{"formula": "Rb5UTe5", "sg": "C2/m, no. 12", "xc": "r²SCAN+rVV10", "nearest neighbours (U–Te) [Å]": 2.95, "nearest neighbours (Rb–Te) [Å]": 3.44}
{"formula": "Rb2KBi", "sg": "P63/mmc", "xc": "r²SCAN+rVV10", "nearest neighbours (K–Bi) [Å]": 3.59, "nearest neighbours (Rb–Rb) [Å]": 3.79}
{"formula": "La6Ni2Ru", "sg": "P21/c, no. 14", "xc": "r2SCAN", "nearest neighbours (La–Ru) [Å]": 2.75, "nearest neighbours (La–Ni) [Å]": 2.80}
{"formula": "La3AgAl2", "sg": "P4/mmm, no. 123", "xc": "r2SCAN", "nearest neighbours (La–Al) [Å]": 3.25, "nearest neighbours (La–Ag) [Å]": 3.33}
{"formula": "TiTaNb2", "sg": "P4/mmm", "xc": "r2SCAN", "nearest neighbours (Ta–Nb) [Å]": 2.84, "nearest neighbours (Ti–Nb) [Å]": 2.87}
{"formula": "Ag2ZnGaS4", "sg": "I-4, no. 82", "xc": "r2SCAN", "nearest neighbours (Ga–S) [Å]": 2.28, "nearest neighbours (Zn–S) [Å]": 2.32, "nearest neighbours (Ag–S) [Å]": 2.51}
{"formula": "NpIClF", "sg": "R3m, no. 160", "xc": "r²SCAN+rVV10", "nearest neighbours (Np–F) [Å]": 2.41, "nearest neighbours (Np–Cl) [Å]": 2.94, "nearest neighbours (I–F) [Å]": 3.28}
{"formula": "K2HfSe3", "sg": "Cmcm", "xc": "r²SCAN+rVV10", "nearest neighbours (Hf–Se) [Å]": 2.44, "nearest neighbours (K–Se) [Å]": 3.28}
{"formula": "AgAu7Sn2Sb2", "sg": "I4/mmm, no. 139", "xc": "r2SCAN", "nearest neighbours (Au–Sn) [Å]": 2.67, "nearest neighbours (Au–Sb) [Å]": 2.71, "nearest neighbours (Ag–Au) [Å]": 2.89}
{"formula": "Hf3Co2", "sg": "C2/m, no. 12", "xc": "r2SCAN", "nearest neighbours (Hf–Co) [Å]": 2.52}
{"formula": "NaLiNb2Te4", "sg": "P-3m1, no. 164", "xc": "r2SCAN", "nearest neighbours (Nb–Te) [Å]": 2.82, "nearest neighbours (Li–Te) [Å]": 2.91, "nearest neighbours (Na–Te) [Å]": 3.16}
{"formula": "YNi4Zn", "sg": "F-43m, no. 216", "xc": "r2SCAN", "nearest neighbours (Ni–Ni) [Å]": 2.39, "nearest neighbours (Ni–Zn) [Å]": 2.84, "nearest neighbours (Y–Ni) [Å]": 2.84}
{"formula": "Li3Pd4Ge", "sg": "I4/mmm", "xc": "r2SCAN", "nearest neighbours (Li–Pd) [Å]": 2.56, "nearest neighbours (Pd–Ge) [Å]": 2.57}
{"formula": "V2CoAl", "sg": "I4/mmm", "xc": "r2SCAN", "nearest neighbours (Co–Al) [Å]": 2.43, "nearest neighbours (V–Co) [Å]": 2.52, "nearest neighbours (V–V) [Å]": 2.57}
{"formula": "Sc3Zn2", "sg": "P4/mmm", "xc": "r2SCAN", "nearest neighbours (Sc–Zn) [Å]": 2.88, "nearest neighbours (Sc–Sc) [Å]": 3.29}
{"formula": "C13H13ClN4O", "sg": "P-1, no. 2", "xc": "r²SCAN+rVV10", "nearest neighbours (H–N) [Å]": 1.01, "nearest neighbours (C–H) [Å]": 1.08, "nearest neighbours (C–O) [Å]": 1.22, "nearest neighbours (C–N) [Å]": 1.31, "nearest neighbours (C–C) [Å]": 1.39, "nearest neighbours (C–Cl) [Å]": 1.74}
{"formula": "Tl3Ba2NpS6", "sg": "C2/m", "xc": "r²SCAN+rVV10", "nearest neighbours (Np–S) [Å]": 2.60, "nearest neighbours (Tl–S) [Å]": 3.03, "nearest neighbours (Ba–S) [Å]": 3.11}
{"formula": "Yb3B5O12", "sg": "Pmna, no. 53", "xc": "r2SCAN", "nearest neighbours (B–O) [Å]": 1.40, "nearest neighbours (Yb–O) [Å]": 2.16}
{"formula": "SiH2Cl2", "sg": "Fdd2, no. 43", "xc": "r²SCAN+rVV10", "nearest neighbours (Si–H) [Å]": 1.47, "nearest neighbours (Si–Cl) [Å]": 2.05}
{"formula": "NiPdGe2", "sg": "P21/m", "xc": "r2SCAN", "nearest neighbours (Ni–Ge) [Å]": 2.33, "nearest neighbours (Pd–Ge) [Å]": 2.50}
{"formula": "Co2MoAl", "sg": "P4/mmm, no. 123", "xc": "r2SCAN", "nearest neighbours (Co–Al) [Å]": 2.47, "nearest neighbours (Co–Mo) [Å]": 2.61}
{"formula": "C10H13CuN3O7", "sg": "P-1, no. 2", "xc": "r²SCAN+rVV10", "nearest neighbours (H–O) [Å]": 0.97, "nearest neighbours (N–H) [Å]": 1.04, "nearest neighbours (H–C) [Å]": 1.08, "nearest neighbours (C–O) [Å]": 1.23, "nearest neighbours (N–C) [Å]": 1.33, "nearest neighbours (N–Cu) [Å]": 1.96}
{"formula": "Mn3Rh4Sn", "sg": "I4/mmm, no. 139", "xc": "r2SCAN", "nearest neighbours (Mn–Rh) [Å]": 2.64, "nearest neighbours (Rh–Sn) [Å]": 2.69}
{"formula": "La3Al5S12", "sg": "Ia-3d, no. 230", "xc": "r2SCAN", "nearest neighbours (Al–S) [Å]": 2.26, "nearest neighbours (La–S) [Å]": 2.96}